DFT results

formula	symmetry	case	functional	remark	result
cubic LiNbFeSn	#216	neutral antisite tin on the iron sublattice, 32 atoms/cell	r2SCAN+rVV10	doubtful: the moment doesn't fit the electron count, so bands are partly filled on this k-mesh	net spin moment of the cell 4.514 μB; largest spin moment on one atom 1.385 μB
VSnS2Se2	Pm	Bi substituting for Sn (next to 1 S and 5 Se), 12.5% Bi	HSE06+D3(BJ)	doubtful: the cells may differ in a second way, such as a distortion that only some of them made, so their differences needn't come from the stated change	net spin moment of the cell 6.801 μB; largest spin moment on one atom 1.545 μB
pyrochlore Mn2Sb2O7	-	neutral vacancy on the manganese sublattice, 44 atoms/cell	HSE	not the ground state	net spin moment of the cell 33 μB; largest spin moment on one atom 4.615 μB
monoclinic Bi2O2S	#15	lead at the bismuth position, 1/16 substitution	DFT-LDA	doubtful: the moment doesn't fit the electron count, so bands are partly filled on this k-mesh	net spin moment of the cell 0.541 μB; largest spin moment on one atom 0.084 μB
rhombohedral Al6BP7	#160	neutral vacancy on the aluminum sublattice (site 5 of 6), 56 atoms/cell	GGA-PBEsol	doubtful	net spin moment of the cell 1.087 μB
InGa4NAs4	R3m	neutral Ga vacancy (site 1 of 4), 40-atom cell	DFT-LDA	doubtful	net spin moment of the cell 0.062 μB; largest spin moment on one atom 0.018 μB
ordered Sb2Se1.5Te1.5	-	lead at the antimony position (site 2 of 4) in a sheet, 1/8 substitution	DFT-LDA	doubtful	net spin moment of the cell 0.257 μB; largest spin moment on one atom 0.037 μB
monoclinic In4TeSe2S	#6	tin at the indium position (site 4 of 8), 1/16 substitution	r2SCAN+D3(BJ)	doubtful: the moment doesn't fit the electron count, so bands are partly filled on this k-mesh	net spin moment of the cell 0.630 μB; largest spin moment on one atom 0.094 μB
delafossite CuGaO2	-	ruthenium at the gallium position, 25% Ru-doped	SCAN+rVV10	-	net spin moment of the cell 1 μB
GeS2	Fdd2	Ir substituting for Ge (site 1 of 2), 16.7% Ir	DFT-LDA	-	net spin moment of the cell 1 μB; largest spin moment on one atom 0.376 μB
orthorhombic CsGaBr4	#62	neutral vacancy on the cesium sublattice, 24 atoms/cell	r²SCAN	doubtful	net spin moment of the cell 0.340 μB; largest spin moment on one atom 0.105 μB
SrH12O6Cl2	P321	Se substituting for Cl, 1 in 4	TASK	-	net spin moment of the cell 0.996 μB; largest spin moment on one atom 0.567 μB
monoclinic ZnTiSiO5	#9	aluminum at the silicon position, 1/4 substitution	DFT-LDA	-	net spin moment of the cell 1 μB; largest spin moment on one atom 0.517 μB
BaMgAsF	P4/nmm	Ge substituting for As, 1 in 8	HSE	doubtful	net spin moment of the cell 1 μB; largest spin moment on one atom 0.256 μB
SnZnS2	-	indium at the zinc position in a sheet, 1/8 substitution	r2SCAN+D3(BJ)-ATM	-	net spin moment of the cell 1 μB; largest spin moment on one atom 0.134 μB
SnGeSeTe	R3m	neutral Te-on-Sn antisite, 28-atom cell	GGA-PBEsol	doubtful	net spin moment of the cell 0.402 μB; largest spin moment on one atom 0.081 μB